Simulation summary

RuCoAl₂ in P4/mmm, -1.6% biaxial strain in the (001) plane by r2SCAN meta-GGA -> cell volume per atom 12.1 A^3/atom
Mg₂Hg₂OF₆ in Pmmn by DFT (PBEsol) -> formation energy per atom -2.30 eV/atom
ordered CuIn₀.₅Ga₀.₅S₂ in I-4 by HSEsol -> calculated energy band gap 1.63 eV
zincblende Si₀.₅Ge₀.₅ by DFT (PBE) -> cell volume per atom 22.1 A^3/atom
Mn₆SnBi in P-6m2, -1% biaxial strain in the (11-20) plane by PET-OMat-S (machine-learned potential) -> energy relative to the unstrained structure 3.221 meV atom⁻¹, ⟨σ∥⟩ (tension positive) -3.703 GPa
MoFeGe in P-62m by PET-OMat-S (machine-learned potential) (remark: not the ground state) -> formation energy per atom -0.05 eV/atom
GeBiSbSe₄ in R3m, -0.75% biaxial strain in the (0001) plane by DFT-LDA -> calculated energy band gap 0.00 eV
MoPtSe4 in P2/m by rVV10 -> electronic density of states near the Fermi level (within about 0.2 eV) 0.641 states/eV per atom